First-principles data

[r2SCAN] Heusler DyAg2In: unscreened free-carrier plasma energy ħω_p = 4.93 eV, position of the lowest plasmon resonance = 11.81 eV, solar-weighted absorptance of an optically thick sample = 43 %, light transmittance τv of a 10 nm layer = 24 %, mean imaginary dielectric constant ε₂ due to interband transitions at wavelengths of 800 to 2500 nm = 20
[r2SCAN+rVV10] KNaHfCl6 (space group P-31c): distance to the convex hull = 21 meV/atom, E_coh = 4.09 eV per atom, density = 2.90 g/cc, DFT+SOC formation energy = -2.238 eV per atom
[r2SCAN] ZnInPS (space group R3m): hole eff. mass (ab plane) = 0.35 m₀, effective hole mass along the crystallographic c axis = 2.4 m₀
[r2SCAN+U] Li2FeAlO4 (space group Pc, no. 7): density-of-states mass of conduction electrons = 42 m₀, effective conduction band density of states (300 K) = 6.8e+21 cm⁻³, energy difference from the first conduction band to the next with the same spin = 0.00 eV, effective mass of a hole (m*h) = 6.6 m₀, density-of-states mass md* for holes = 6.7 m₀, NV (300 K) = 4.3e+20 cm⁻³
[r2SCAN+U shifted to the HSE06 gap] K2TlCeCl6 (space group P21/c): n(0) = 1.61, high-frequency relative permittivity = 2.60, refractive index at 589 nm = 1.63, long-wavelength birefringence = 0.012, birefringence Δn at 589 nm = 0.013, Abbe number = 52
[r2SCAN+rVV10] C20H23N3O6S2 (space group P1, no. 1): volume = 9.5 Å3/atom
[r2SCAN+rVV10] C4H10CaN2O10 (space group C2/c, no. 15): c-axis electron effective mass = 3.8 m₀, electron effective mass m* parallel to the reciprocal axis a* = 12 m₀, electron effective mass along the b axis = 13 m₀
[r2SCAN] Ca6Ag2Zn (space group Fmmm, no. 69): interband part of Im ε(ω) at a photon energy of 0.5 eV = 46, interband part of Im ε(ω) at a photon energy of 0.75 eV = 19, interband part of Im ε(ω) at a photon energy of 1 eV = 16, interband part of Im ε(ω) at a photon energy of 1.25 eV = 15, interband part of Im ε(ω) at a photon energy of 1.5 eV = 14, interband part of Im ε(ω) at a photon energy of 2 eV = 3.9
[r2SCAN] Zr2Zn (space group I4/mcm, no. 140): real part of the dielectric function at 633 nm = -7.5, ε2 at 633 nm = 23
[r2SCAN+U] Bi2ZnVO6 (space group Cm, no. 8): V 3d electron count per atom (filled states) = 3.0, normalized first moment of the occupied V 3d projected density of states about the VBM = -3.41 eV, O 2p electron count per atom (filled states) = 5.0, normalized first moment of the occupied O 2p projected density of states about the VBM = -3.73 eV
[r2SCAN] 1H-CaAlSi: maximum ρλ over the transport axes = 26.9 ×10⁻¹⁶ Ω m²
[r2SCAN+rVV10] Cs3Ca2At2Cl5 (space group I4/mmm, no. 139): energy separation ΔE to the next valence band = 0.00 eV